DFT results

With ωB97M-V/SMD//B3LYP-D4 with 12 explicit outer waters and a learned potential's vibrations, we obtain for the aqueous conversion of [Hg(C2H8N2)(H2O)4]²⁺ (octahedral, singlet, ligand bound by 2 amine N) to [Hg(C2H8N2)(H2O)3]²⁺ (square pyramidal, singlet, ligand bound by 2 amine N) (balanced by liquid water; ligand, in any protonation state: ethylenediamine) (remark: not checked against measurements; unsure by about 10 kJ/mol) a standard free energy change ΔG° at 25 °C of 0.0 kJ/mol. Calculations on the aqueous conversion of [Cu(C6H5O2)(H2O)3]⁺ (square pyramidal, doublet, ligand bound by 1 phenolic O and 1 phenolic OH, protonated at coordinated phenolic O) to [Cu(C6H5O2)(H2O)5]⁺ (octahedral, doublet, ligand bound by 1 phenolic O, protonated at phenolic O) (balanced by liquid water; ligand, in any protonation state: catecholate) with LC-ωPBE-D3(BJ)/SMD//B3LYP-D4 with no outer waters (remark: not checked against measurements) yield a standard free energy change ΔG° at 25 °C of 22.0 kJ/mol. Calculations on the aqueous conversion of [Co(C3H4N2)(H2O)5]²⁺ (octahedral, quartet, ligand bound by 1 ring N, protonated at ring N) to [Co(C3H4N2)(H2O)4]²⁺ (trigonal bipyramidal, quartet, ligand bound by 1 ring N, protonated at ring N) (balanced by liquid water; ligand, in any protonation state: imidazole) with LC-ωPBE-D3(BJ)/SMD//B3LYP-D4 with no outer waters (remark: not checked against measurements) yield a standard free energy change ΔG° at 25 °C of 16.5 kJ/mol. Calculations on the aqueous conversion of [Fe(H2NSO3)(H2O)5]²⁺ (octahedral, sextet, ligand bound by 1 sulfuryl O) to [Fe(H3NSO3)(OH)(H2O)4]²⁺ (octahedral, sextet, ligand bound by 1 sulfuryl O, protonated at amide N) (balanced by liquid water; ligand, in any protonation state: sulfamate) with r2SCAN-D4/SMD//B3LYP-D4 with no outer waters (remark: not checked against measurements) yield a standard free energy change ΔG° at 25 °C of 2.9 kJ/mol.